CsRbWS4 (cesium rubidium tungsten sulfide) [#11] | r2SCAN+rVV10 | mean phonon frequency (Cs): 54 cm-1 | mean phonon frequency (Rb): 76 cm-1 | mean phonon frequency (W): 159 cm-1 | mean phonon frequency (S): 231 cm-1
beta-MoB2 | r²SCAN | highest phonon frequency: 935 cm-1 | mean phonon frequency: 494 cm-1 | Debye temperature of the mean phonon frequency: 947 K | widest phonon gap: 92 cm-1 | zero point energy: 91.8 meV/atom | isochoric specific heat at 298 K: 0.404 J/(g K) [observed: MoB2 (phase not stated): Debye temperature 534 K (calorimetric, low temperature, acoustic modes only convention, low-temperature heat capacity)]
hexagonal GeSb2Te4 [#166], free carriers (electrons) | HSE06+SOC | highest power factor over relaxation time (with a coefficient of at least 100 microvolt per K, 300 K): 4.7 ×10¹⁰ W/(m K² s)
SrPd2In5 intermetallic [#71] | r²SCAN | resistivity at 300 K: 15.0 μΩ cm
CaAl4O7 [C2/c], at 300 K | r²SCAN | lattice thermal conductivity (a): 8.8 W/(m K) | lattice thermal conductivity (b): 8.0 W/(m K) | lattice thermal conductivity (c): 12 W/(m K)
Cu2NiO2 [C2/c] | r2SCAN+U (remark: without LO-TO splitting) | highest zone-center phonon frequency: 635 cm⁻¹
La2CuS4 (lanthanum copper sulfide) [#14] | r²SCAN | rms displacement at 298 K (S, a): 0.100 Å | rms displacement at 298 K (S, b): 0.105 Å | rms displacement at 298 K (S, c): 0.112 Å
Cs2ZrSe3 (cesium zirconium selenide) [#63], 300 K | r2SCAN+rVV10 | lattice thermal conductivity (a): 0.27 W/(m K) | lattice thermal conductivity (b): 0.35 W/(m K) | lattice thermal conductivity (c): 1.1 W/(m K)
LaIn(AsO4)2 [#82] | r²SCAN | largest longitudinal e: 1.28 C/m² | largest longitudinal d: 22.2 pC/N | largest shear d: 44.3 pC/N | size of hydrostatic d: 0.0 pC/N | largest longitudinal g: 113 mV m/N | largest thickness coupling k2: 5.3 %
AgMgCo2F8 (silver magnesium cobalt fluoride) [#38] | r2SCAN+U and HSE06 | static dielectric constant: 7.8
GeO2 [#40], free carriers (electrons) | r2SCAN+SOC | Seebeck coefficient at 900 K (doping 1e+18 per cm³): -546 μV/K | Seebeck coefficient at 900 K (doping 1e+19 per cm³): -349 μV/K | Seebeck coefficient at 900 K (doping 1e+20 per cm³): -166 μV/K
PtSnSe4 (platinum tin selenide) [#12] | r2SCAN and r2SCAN+rVV10 | static dielectric constant: 16.5
Li2PO2N [Cmc21], electrons | r2SCAN+SOC | Seebeck coefficient at 600 K (doping 1e+18 per cm³): -516 μV/K | Seebeck coefficient at 600 K (doping 1e+19 per cm³): -320 μV/K | Seebeck coefficient at 600 K (doping 1e+20 per cm³): -141 μV/K
L10 MnPd [#123], 300 K | r²SCAN (remark: metallic, and in good metals electrons carry most of the heat; the lattice part leaves out scattering by electrons, so may be too high) | electronic thermal conductivity by Wiedemann Franz at 300 K (PBEsol): 61 W/(m K) | lattice thermal conductivity within one 100 nm grain (a): 11 W/(m K) | lattice thermal conductivity within one 100 nm grain (b): 11 W/(m K) | lattice thermal conductivity within one 100 nm grain (c): 8.3 W/(m K)
Cd2P3Cl [C2/c] | r²SCAN | rms displacement along one axis at 298 K (Cd): 0.131 Å | rms displacement along one axis at 298 K (P): 0.094 Å | rms displacement along one axis at 298 K (Cl): 0.156 Å
pyrargyrite Ag3SbS3 | r²SCAN | powder d: 21.1 pm/V | largest d with pump and harmonic polarised alike: 50.8 pm/V | Miller ratio: 0.049 pm/V
orthorhombic La2TiO5 | HSE06 | electronic permittivity: 3.92 | refractive index: 1.98 | birefringence: 0.036 | reflectance below the gap: 0.108 | electronic polarisability: 14.6 Å³ per formula unit
KLaSiS4 [#4] | r2SCAN and r2SCAN+rVV10 (remark: signs depend on the cell's orientation) | Pockels coefficient (r41): 0.11 pm/V | Pockels coefficient (r63): -0.03 pm/V
Tl2TiF6 (thallium titanium fluoride) [#164], holes | r2SCAN+SOC | Seebeck coefficient at 600 K (doping 1e+18 per cm³): 803 μV/K | Seebeck coefficient at 600 K (doping 1e+19 per cm³): 605 μV/K | Seebeck coefficient at 600 K (doping 1e+20 per cm³): 407 μV/K | Seebeck coefficient at 600 K (doping 1e+21 per cm³): 213 μV/K
BaTi2O5 [C2], electrons | r2SCAN+SOC | Seebeck coefficient at 300 K (doping 1e+18 per cm³): -531 μV/K | Seebeck coefficient at 300 K (doping 1e+19 per cm³): -334 μV/K | Seebeck coefficient at 300 K (doping 1e+20 per cm³): -154 μV/K | Seebeck coefficient at 300 K (doping 1e+21 per cm³): -40 μV/K
BaLa2MnSe5 (barium lanthanum manganese selenide) [#140], 300 K | r2SCAN+rVV10 | lattice thermal conductivity: 0.96 W/(m K) | isotopically pure lattice thermal conductivity: 0.96 W/(m K) | lattice thermal conductivity in 100 nm grains: 0.80 W/(m K) | lattice thermal diffusivity: 0.65 mm²/s | isochoric heat capacity: 1.46 MJ/(m³ K) | heat capacity weighted anharmonic linewidth percent of frequency: 3.1
Hf3N4 [Fd-3m] | r²SCAN | rms displacement along one axis at 0 K (Hf): 0.028 Å | rms displacement along one axis at 0 K (N): 0.051 Å
Y4O4S3 [Amm2], electrons | r2SCAN+SOC | Seebeck coefficient at 900 K (doping 1e+18 per cm³): -666 μV/K | Seebeck coefficient at 900 K (doping 1e+19 per cm³): -468 μV/K | Seebeck coefficient at 900 K (doping 1e+20 per cm³): -274 μV/K | Seebeck coefficient at 900 K (doping 1e+21 per cm³): -103 μV/K
alpha′-FeCo | GGA-PBEsol | resistivity at 300 K: 2.4 μΩ cm [observed: FeCo (phase not stated): resistivity 7 μΩ cm (298 K, V-free equiatomic alloy)]